formula	system	theory	remark	result
elementary step SiHF3* → SiF3* + H* at the Si/Ti-terminated (0001) surface of Ti5Si3	-	r2SCAN+rVV10//rev-vdW-DF2	not checked against measurements; run without spin, with rev-vdW-DF2's change with spin added; the program warned about an electronic state	reaction energy with each species adsorbed separately -1.05 eV
CH3C(CH2)(O)C(CH2)CH2* → CH3C(CH2)(O)C(CH)CH2* + H* on Ru(10-11)	-	r2SCAN+rVV10//rev-vdW-DF2	not checked against measurements	reaction energy with each species adsorbed separately -0.35 eV
cleavage of adsorbed SiFI2 into adsorbed SiI2 and one F adatom on the Si-terminated (021) face of TiSi2 in the C49 structure (lattice constants ordered a < c < b)	-	RPBE//rev-vdW-DF2	not checked against measurements; an adsorbate has partly split	reaction energy with each species adsorbed separately 0.06 eV
chlorinated m-HfO2(-111) with 9.2 Cl/nm²	ligand transfer Cl* + Sn(acac)2 → acac* + SnCl(acac), which hands acac to a top Hf atom (originally bonded to 4 O and 3 Cl), 1.31 nm² supercell	ωB97M-V//r2SCAN+rVV10	not checked against measurements; a far lower form of the product probably exists; includes the strain of a crowded layer	ΔE (separated reactants → separated products) -0.20 eV; reaction energy with products still adsorbed, relative to the separated reactants -0.98 eV; reaction energy of the product desorption step 0.78 eV
H–O bond scission of OH* to H* + O* over Mo(110)	-	optB88-vdW//rev-vdW-DF2	not checked against measurements	reaction energy with each species adsorbed separately -1.12 eV
a-SiO2 with a surface OH coverage of 4.1 per nm²	reaction O-H* + MoCl5 → O-MoCl4* + HCl at a full inhibitor layer of trimethoxy(phenyl)silane (bound by SiPh(OMe)3 + H* → SiC8H11O2* + CH4O; 2.1 per nm²), surface cell area 1.45 nm²	HSE06-D3(BJ)//r2SCAN+rVV10	not checked against measurements; one patch of a glass that a learned potential made; the slab has a lower form	reaction energy between isolated reactants and isolated products 0.29 eV
dissociation step *Al(CH3)Cl2 → *AlCl2 + *CH3 on the (111) facet of Al3Sc terminated by both Al and Sc	-	RPBE//rev-vdW-DF2	this method puts whole depositions too far uphill	reaction energy with each species adsorbed separately 0.21 eV
formation of Al(N(CH3)2)3F* and RuF4* from Al(N(CH3)2)3* and RuF5* on the Al termination of RuAl(100)	-	r2SCAN+rVV10//rev-vdW-DF2	this method puts whole depositions too far uphill	reaction energy with each species adsorbed separately -2.14 eV